Computed values

MoCl5···Si(O)(OSiH3)2 pre-reactive complex leading to Mo(OSiCl(OSiH3)2)Cl4 in the gas phase, doublet; second reactant: a molecular model of a silanone, which is an Si=O; surface modeled: silica / ωB97X-D3(BJ) / S_rel (298 K, 1 bar, separated reactants as zero): -184.9 J/(mol K) / Hirshfeld partial charge summed over the first reactant's atoms: 0.38 e / net spin population (α − β) on the first reactant moiety: 1.01
gas-phase dissociative ionization e⁻ + RuCpMe(CO)2 → RuMe(CO)2 + Cp⁺ + 2 e⁻ / B2GP-PLYP-D3(BJ)//ωB97X-D3(BJ) (remark: not checked against measurements) / 0 K thermochemical threshold energy: 12.80 eV
rhombohedral InGaZnO4 (R3m) with Ti substituting for 25% of the In (3.1×10²¹ dopants per cm³), Ga and Zn on separate crystal planes, periodically arranged neutral dopants, cell fixed to the undoped r2SCAN one, spin-orbit interaction omitted / r²SCAN (remark: not checked against measurements; one dopant per cell can't show mixed charge states; dopant states pin the Fermi level, so the carrier count is an estimate) / number of free electrons per dopant atom: 0.17
free-standing (010) slab of antipolar orthorhombic (Pbca) ZrO2 with 6 cation layers, 10.1 × 5.3 × 5.1 Å cell setting, -3% equibiaxial strain, adsorbate-free / r2SCAN+rVV10 (remark: not checked against measurements) / surface energy σ (mean of both faces, relative to the equally strained crystal): 2.09 J m⁻² / total energy minus that of the strain-free bulk P21/c structure: 616.8 meV per cation / bulk energy change from the unstrained monoclinic (P21/c) phase to the parent crystal at the slab's strain: 92.3 meV per cation / absolute difference in E_vac between the top and bottom surfaces: 0.00 eV